At the r²SCAN + Boltzmann transport with a constant mean free path level, YNiAl₂ in Cmcm (r2SCAN-relaxed structure, a < c < b) (remark: this method missed its lab check; so anisotropic that a polycrystal's value can lie far from the mean) shows an apparent carrier density from the size of the mean Hall coefficient at 295 K of 2.64 ×10²² cm⁻³ and a Hall mobility at 295 K per nm of mean free path of 1.34 cm²/(V s). According to HSE06 on r²SCAN geometries, substitutional As on the Ga site at the Ga-core 90° Shockley partial in gallium arsenide in F-43m (Burgers vector 1/6⟨112⟩, line along ⟨110⟩, glide plane (111), core structure: glide set, with the double-period reconstruction, one defect per 16.0 Å of line) (remark: the same calculation in r2SCAN missed its lab check in Si; includes the potential of a charged line, which depends on the cell) has a binding energy to the dislocation (positive if they attract, Fermi level at mid-gap, charge +2 at the core and +1 in the bulk) of 1.70 eV, a binding energy to the dislocation (positive if they attract, charge +2) of 1.88 eV and a binding energy to the dislocation (positive if they attract, charge +1) of 1.52 eV. According to rev-vdW-DF2, the sublimation Cu2(C7H12N3)2(s) → Cu2(C7H12N3)2(g) (C7H12N3 has SMILES C1CN=C2[N-]CCCN2C1) (molecular solid, space group: P21/c, formula units per primitive cell: 2) (remark: this method missed its lab check on differences between like compounds) has a change in zero-point energy on sublimation of -1.2 kJ/mol. According to PBE0-D3(BJ)/SMD//B3LYP-D4, the aqueous cleavage of the Si-O bond of Si(OSiH3)(OH)2-OSiH3 (a cluster model of SiO2) by water (helped by acetic acid) (3 further explicit waters, etchant at 1 mol/L, associative path) (remark: this method missed its lab check) has a Gibbs energy of the reactant complex relative to the separated reactants (25 °C) of 8.8 kJ/mol, a Gibbs energy of the first transition state relative to the separated reactants (Si-O forms, 25 °C) of 62.5 kJ/mol, a Gibbs energy of the first intermediate relative to the separated reactants (adduct, 25 °C) of 54.1 kJ/mol, a Gibbs energy of the second intermediate relative to the separated reactants (adduct, 25 °C) of 74.4 kJ/mol, a Gibbs energy of the third intermediate relative to the separated reactants (adduct, 25 °C) of 74.2 kJ/mol and a Gibbs energy of the product complex relative to the separated reactants (25 °C) of 26.5 kJ/mol. At the B2GP-PLYP-D3(BJ)//ωB97X-D3(BJ) level, the dissociative attachment process e + IrOCl₂ → Cl⁻ + IrOCl in the gas phase (remark: not checked against measurements) shows a thermochemical threshold energy at 0 K of -0.61 eV. According to transition-state theory on ωB97M-V//r²SCAN+rVV10, the reaction Si-H* + aniline → Si-NHPh* + H2 on H-capped silicon (100)-(2×1) surface, one H on each atom of the dimers (A = 1.18 nm², P = 10 Pa) (remark: r2SCAN+rVV10 missed its lab check on sticking probabilities; a lower path may exist; with estimated vibrations) has a log10 of the net rate per site in s⁻¹, ignoring competing reactions (150 °C) of -17.0, a log10 of the net rate per site in s⁻¹, ignoring competing reactions (250 °C) of -13.9, a log10 of the net rate per site in s⁻¹, ignoring competing reactions (350 °C) of -11.8 and a log10 of the net rate per site in s⁻¹, ignoring competing reactions (450 °C) of -10.3. According to transition-state theory on r²SCAN+rVV10, the reaction Si-C + CH3OH → Si-OCH3 + H-C of one molecule with one Si-C bond in hydrogenated amorphous silicon carbonitride (SiCN:H) with 39% H (modelled as Si36N22C28H54) (at one 1.89 Å bond picked for a low product, with the attacked Si bonded to 1 H, 1 N and 2 C, and the leaving C to 1 H and 3 Si at angles of 90°, 110° and 146° to the bond) (remark: not checked against measurements; the glass is a bond-switching model; no tunnelling or back reaction) has a log10 of the prefactor in s⁻¹ (including the zero-point term, 25 °C) of 14.0, a log10 of the rate constant in s⁻¹ (once the molecule is beside the bond, 400 °C) of -0.4, a log10 of the rate per bond in s⁻¹ (in equilibrium with the gas at 1 bar, 400 °C) of -3.2, a log10 of the prefactor in s⁻¹ (including the zero-point term, 400 °C) of 12.5, a log10 of the rate constant in s⁻¹ (once the molecule is beside the bond, 900 °C) of 4.7 and a log10 of the rate per bond in s⁻¹ (in equilibrium with the gas at 1 bar, 900 °C) of 0.4. According to scalar-relativistic r²SCAN, an isolated He⁰–Rb⁰ atom pair (lowest electronic state located, positive if the negative end points away from Rb) has a dipole moment (1.3 Å apart) of 1.29 D, a dipole moment (1.4 Å apart) of 0.64 D, a dipole moment (1.5 Å apart) of 0.03 D, a dipole moment (1.6 Å apart) of -0.51 D, a dipole moment (1.8 Å apart) of -1.33 D and a dipole moment (2 Å apart) of -1.78 D. According to B2GP-PLYP-D3(BJ)//ωB97X-D3(BJ), the gas-phase dissociative ionization e⁻ + CClBr2I → CClBr2 + I⁺ + 2 e⁻ (remark: this method's mean absolute error is over its lab check's limit) has a thermochemical threshold energy at 0 K of 11.93 eV. At the LAK on r²SCAN geometries level, an O atom (bonded to 1 In, 1 Ga and 1 Zn; 3.87 Å from the defect) at an O vacancy (charge 0; the missing O was bonded to 2 In, 1 Ga and 1 Zn; nearest metals In at 1.8 Å, Zn at 1.9 Å, Ga at 2.2 Å, In at 2.7 Å and Zn at 3.2 Å) in am-InGaZnO₄ (remark: such values missed their lab check; a learned potential made the glass) shows a quadrupole coupling C_Q of ¹⁷O of 5.05 MHz. At the r²SCAN-D4//ωB97X-D3(BJ) level, the gas-phase dissociative electron attachment e⁻ + AsH(tBu) → As(tBu) + H⁻ (remark: not checked against measurements) shows a thermochemical threshold energy at 0 K of 2.23 eV. At the DFT (r2SCAN) level, a free-standing 1.04 nm diameter [110] nanowire of Mo in Im-3m (24 atoms per repeat) (remark: magnetic here, unlike the bulk, perhaps spuriously) shows a largest atomic magnetic moment of 0.17 μB, a lowest atomic magnetic moment (negative if opposed to the largest) of -0.04 μB and a net sum of the atomic magnetic moments (per 24-atom cell) of 0.64 μB. According to r²SCAN+rVV10, the reaction MoF6 → MoF5* + F* (with one of the surface's O pulled off it and onto the Mo in the product's settled form) on F-terminated amorphous HfO₂ (6.7 F nm⁻²) (surface cell area 1.19 nm²) (remark: this method missed its lab check on barriers; one patch of a glass that a learned potential made; the slab has a lower form) has a transition-state energy (relative to the separated reactants) of -1.59 eV. At the ωB97M-V//r²SCAN+rVV10 level, a methanol molecule adsorbed on the clean (110) surface of InP (adsorbed as the whole molecule, 0.68 per square nanometre) (remark: the same calculation in r2SCAN+rVV10 missed its lab check) shows an adsorption energy (negative if bound) of -1.02 eV. According to ωB97M-V//ωB97X-D3(BJ), gas-phase Si₂H₆ fragmenting into Si₂H₅ and atomic hydrogen (remark: not checked against measurements) has a bond dissociation energy at 0 K of 3.79 eV. According to a collision-limit estimate on CCSD(T)//PBE0-D3(BJ), the gas-phase reaction GeCl2(NH2)2 → GeCl2(NH2) + NH2 (remark: not checked against measurements) has a log10 of an upper bound on the high-pressure rate constant in s⁻¹ (200 °C) of -21.3, a log10 of an upper bound on the high-pressure rate constant in s⁻¹ (300 °C) of -14.3 and a log10 of an upper bound on the high-pressure rate constant in s⁻¹ (400 °C) of -9.5. According to r²SCAN+rVV10, the reaction O-H* + Si(OH)(OtBu)3 → O-Si(OH)(OtBu)2* + tBuOH (Si(OH)(OtBu)3 = tris(tert-butoxy)(hydroxy)silane) on amorphous SiO₂ with a methylated surface, used as a model of SiOCH, having 2.8 Si-CH₃ and 1.4 OH per square nanometer (surface cell area 1.45 nm²) (remark: not checked against measurements; one patch of a glass that a learned potential made; the slab may have a lower form) has a reaction energy (from the separated reactants to the adsorbed products) of -1.12 eV, a reaction energy (from the separated reactants to the separated products) of -0.55 eV, a reaction energy (from the separated reactants to the separated products, with the surface annealed) of -0.70 eV and a desorption energy of the gaseous product of 0.57 eV. According to HISS, a •Si≡SiO2 dangling-bond center close to the interface between SiO₂ and (110)-oriented Si₀.₇₅Ge₀.₂₅ biaxially strained to Si (1.4 Å into the amorphous SiO2 from interface 1, total charge -1, reaction: Si-H + H in a bond of the channel → bare Si + H2) (remark: one path at one site in one model; the bonds that change differ from those named; the same calculation in HSE06 missed its lab check) has an energy of the initial state relative to the neutral dangling bond alone, H2 in the gas and an electron at the conduction edge of Si0.75Ge0.25 of -0.73 eV and an energy of the transition state relative to the neutral dangling bond alone, H2 in the gas and an electron at the conduction edge of Si0.75Ge0.25 of 1.69 eV. According to RPBE on rescaled rev-vdW-DF2 geometries, a single O-for-Si substitution 0.7 Å under the mixed Si–Ti termination of TiSi(210) (axes b < c < a, O relaxes off the site) (remark: the same calculation in rev-vdW-DF2 missed its lab check on pure metals) has a substitution energy (O taken from gaseous H2O minus H2, Si returned to solid Si) of 0.62 eV and a segregation energy (from the like site 5.0 Å deep, negative if this site is favored) of -0.41 eV. At the ωB97M-V//ωB97X-D3(BJ) level, gaseous ScCl3(C2H4) (name: trichloro(ethylene)scandium) shows a C 2p share of the extra electron's orbital in the relaxed anion of 58 %, a Sc 3d share of the extra electron's orbital in the relaxed anion of 21 %, a Cl 3p share of the extra electron's orbital in the relaxed anion of 6 %, a share of the extra electron's orbital in the relaxed anion that lies outside the free atoms' occupied shells of 12 % and a root-mean-square radius of the extra electron's orbital in the relaxed anion of 1.8 Å. At the DD-r²SCAN level, a beryllium atom occupying a silicon lattice site (Be_Si) in 4H-silicon carbide (at a hexagonal (h) Si lattice site, total spin moment 2 μB in the 0 charge state and 1 μB in the -1 charge state) (remark: the spin is unsure) shows a transition level above valence band (0/-1) of 0.49 eV and a transition level below conduction band (0/-1) of 3.01 eV. In the lab, SiC (phase not stated) shows a defect level above the valence band of 0.42 eV (for Be, acceptor, simplified-model analysis, Hall measurements) and a defect level above the valence band of 0.42 eV (for Be, acceptor, first of two levels, simplified model analysis, Hall measurements). According to PBEsol ΔSCF on r²SCAN+rVV10 geometries, a C atom (bonded to 3 H and C) of intact adsorbed EtCOOH on clean α-Al₂O₃(0001) (coverage 0.73 × 10¹⁴ cm⁻²) (remark: at best metastable, as a reacted form is lower) has a core-level C 1s binding energy (from the vacuum level of the adsorbate-free surface, calibrated to one measured line) of 290.78 eV. At the DFT (r2SCAN) level, oxygen-deficient ferroelectric o-phase HfO₂ (Pca2_1), uncompensated, O-site vacancy fraction 3.12% (Hf₃₂O₆₂ supercell, 0% biaxial strain in the (111) film plane, monodomain, long axis in direction 1 and fluorite-referenced polarization in direction 3) (remark: not checked against measurements) shows an elastic constant C11 of 387 GPa, an elastic constant C22 of 403 GPa, an elastic constant C33 of 381 GPa, an elastic constant C23 of 127 GPa, an elastic constant C13 of 111 GPa and an elastic constant C12 of 148 GPa. At the transition-state theory on optB88-vdW//r²SCAN+rVV10 level, the reaction [C4H9N]H* + RuO4 → [C4H9N]ORuO2(OH)* at a full inhibitor layer of butylamine (bound by BuNH2 → C4H10N* + ½ H2; 6.1 per nm²) on bare copper(111) (A = 1.48 nm², P = 10 Pa) (remark: not checked against measurements; an unconfirmed saddle; the adsorbed precursor is ionized, so this holds only at about one per cell; with estimated vibrations) shows a log10 of the net rate per site in s⁻¹, ignoring competing reactions (150 °C) of -4.8, a log10 of the net rate per site in s⁻¹, ignoring competing reactions (250 °C) of -3.8 and a log10 of the net rate per site in s⁻¹, ignoring competing reactions (350 °C) of -4.5.